First-principles data

Calculations on Va_Y^{×} in Y2Zn4GaAl3 (P-4m2) (supercell of 30 atoms) with optB88-vdW yield a density of states within about 0.4 eV of the Fermi energy of 0.325 states/eV per atom.